Computed values

H-terminated Si$_{0.5}$Ge$_{0.5}$(100)-(2×1) (one H per dimer atom), recoil ejection of Si from the surface, kick along the outward normal to the Si atom, which has 3 Si-Ge and 1 Si-Si bonds to the surface and lies 2.69 Å below the highest atom, 1.22 nm² cell at 0 K, one trajectory after a recoil of 11.6 eV by r2SCAN molecular dynamics -> outward normal displacement of Si at t = 6.16 fs 0.54 Å, outward normal displacement of Si at t = 13.05 fs 1.07 Å, outward normal displacement of Si at t = 19.52 fs 1.51 Å, outward normal displacement of Si at t = 27.62 fs 2.02 Å, outward normal displacement of Si at t = 36.2 fs 2.53 Å, outward normal displacement of Si at t = 45.46 fs 3.04 Å